Calculated properties

B2GP-PLYP-D3(BJ)//ωB97X-D3(BJ) predicts that the gas-phase ion-pair formation e⁻ + InMe(NEt2) → InMe⁻ + NEt2⁺ (rearranged) + e⁻ (remark: not checked against measurements) has a 0 K thermochemical threshold energy of 6.03 eV. r2SCAN-D4//ωB97X-D3(BJ) gives the gas-phase ion-pair formation e⁻ + AsH2(NMe2) → AsH2⁻ + NMe2⁺ + e⁻ (remark: not checked against measurements; a ground state's spin is unsure; the ion is taken intact, though it has a lower isomer) a 0 K thermochemical threshold energy of 9.47 eV. B2GP-PLYP-D3(BJ)//ωB97X-D3(BJ) predicts that the appearance of H⁺ from gaseous RhHF2 under electron impact (co-products: RhF2 + 2 e⁻) (remark: not checked against measurements) has a 0 K thermochemical threshold energy of 15.55 eV. r2SCAN-D4//ωB97X-D3(BJ) gives the gas-phase dissociative electron attachment e⁻ + InMe2(NEtMe) → InMe(NEtMe)⁻ + CH3 (remark: not checked against measurements) a 0 K thermochemical threshold energy of 0.88 eV. PBE0-D3(BJ)//ωB97X-D3(BJ) predicts that the gas-phase electron–MoF2Cl collision process yielding the MoF2⁺ fragment ion, a neutral Cl atom and 2 free electrons (remark: not checked against measurements) has a 0 K thermochemical threshold energy of 12.93 eV. CCSD(T)//ωB97X-D3(BJ) gives the gas-phase dissociative electron attachment e⁻ + SiHFBr → SiFBr + H⁻ (remark: not checked against measurements) a 0 K thermochemical threshold energy of 1.16 eV. CCSD(T)//ωB97X-D3(BJ) gives the gas-phase dissociative ionization e⁻ + NbO2Br → NbOBr + O⁺ + 2 e⁻ (remark: not checked against measurements; a large triples correction) a 0 K thermochemical threshold energy of 20.37 eV. B2GP-PLYP-D3(BJ)//ωB97X-D3(BJ) gives the gas-phase dissociative ionization e⁻ + SnF4(PH3) → SnF3(PH3)⁺ + F + 2 e⁻ (remark: not checked against measurements) a 0 K thermochemical threshold energy of 12.29 eV.